1. tetragonal CrNi5 (P4/mmm): PBEsol+DMFT largest lasting moment of a d shell in the paramagnet 0.461 μB, largest instantaneous moment of a d shell 2.087 μB, mass enhancement of the quasiparticles 1.928
2. Pt6Ni5P (Immm), (001) surface, 5.7 Å film: PBEsol+DMFT largest lasting moment of a d shell in the paramagnet 0.886 μB, largest instantaneous moment of a d shell 1.069 μB
3. AgMnTiS4 (Imma), neutral S-on-Ag antisite, 28-atom cell: PBEsol+DMFT largest lasting moment of a d shell in the paramagnet 3.266 μB, largest instantaneous moment of a d shell 3.487 μB
4. hexagonal ordered W0.8Mo0.2C (P-6m2), O_C defect (site 1 of 3), 20% O substitution: PBEsol+DMFT largest lasting moment of a d shell in the paramagnet 0.051 μB, largest instantaneous moment of a d shell 1.704 μB
5. tetragonal FePtPdCu (I-4m2), Pb_Pd defect, sublattice concentration 1/8: PBEsol+DMFT largest lasting moment of a d shell in the paramagnet 2.870 μB, largest instantaneous moment of a d shell 2.998 μB
6. orthorhombic V2TaMoS8 (Imm2): PBEsol+DMFT largest lasting moment of a d shell in the paramagnet 0.524 μB, largest instantaneous moment of a d shell 1.821 μB, mass enhancement of the quasiparticles 1.417
7. rhombohedral V3CrSnTe8 (R3m), neutral Vac_Te defect (next to 1 Cr, 1 Sn and 2 V), 26-atom simulation cell: PBEsol+DMFT largest lasting moment of a d shell in the paramagnet 3.749 μB, largest instantaneous moment of a d shell 3.916 μB
8. trigonal Ti2TaB6 (P-31m), neutral V_B defect, 27-atom simulation cell: PBEsol+DMFT largest lasting moment of a d shell in the paramagnet 0.044 μB, largest instantaneous moment of a d shell 1.555 μB
9. rhombohedral Pb2TaRuO6 (R-3): PBEsol+DMFT largest lasting moment of a d shell in the paramagnet 0.874 μB, largest instantaneous moment of a d shell 1.372 μB
10. orthorhombic Fe4Co3Ni (Pmmm), neutral V_Co defect (8-fold site), 32-atom simulation cell: PBEsol+DMFT largest lasting moment of a d shell in the paramagnet 2.401 μB, largest instantaneous moment of a d shell 2.680 μB
11. trigonal CoAg (P3m1), Pb_Ag defect (site 1 of 2), sublattice concentration 1/18: PBEsol+DMFT largest lasting moment of a d shell in the paramagnet 1.757 μB, largest instantaneous moment of a d shell 1.940 μB
12. rhombohedral SrNi4O8 (R-3m), Hf_Ni defect (site 1 of 2), sublattice concentration 1/8: PBEsol+DMFT largest lasting moment of a d shell in the paramagnet 1.541 μB, largest instantaneous moment of a d shell 1.698 μB